Relaxed structures from a DFT study of a free-standing 0.59 nm thick (001) film of TaAs (I41md); 4 atomic layers, unlike faces with the top one Ta-terminated, with 8.4 O atoms/nm² adsorbed in an ordered layer on the top face

They can include metastable forms, forms that only their symmetry keeps from distorting, and reference structures, such as a clean host or a free molecule. Many lattices were held, and may come from another functional.

A film (2 As, 1 O and 2 Ta atoms), relaxed in PBEsol:
5
Lattice="3.4446 0 0 0 3.4446 0 0 0 18.9" pbc="T T F"
As 1.746 0.009 7.45
Ta 0.024 1.732 8.382
As 1.745 1.731 10.417
Ta 0.02 0.007 11.414
O 3.44 3.439 13.138

A film (2 As, 1 O and 2 Ta atoms), relaxed in PBEsol:
5
Lattice="3.4446 0 0 0 3.4446 0 0 0 18.9" pbc="T T F"
As 1.741 0.008 7.281
Ta 0.018 1.73 8.299
As 1.741 1.727 10.249
Ta 0.015 0.004 11.521
O 1.738 0.004 12.521

A film (2 As, 1 O and 2 Ta atoms), relaxed in PBEsol:
5
Lattice="3.4446 0 0 0 3.4446 0 0 0 18.9" pbc="T T F"
As 1.851 0.006 7.293
Ta 0.129 1.728 8.337
As 1.851 1.728 10.225
Ta 0.129 0.006 11.433
O 0.129 1.728 12.426

A film (2 As, 1 O and 2 Ta atoms), relaxed in r2SCAN:
5
Lattice="3.4446 0 0 0 3.4446 0 0 0 18.9" pbc="T T F"
As 1.851 0.006 7.25
Ta 0.129 1.728 8.327
As 1.851 1.728 10.224
Ta 0.129 0.006 11.459
O 0.129 1.728 12.455
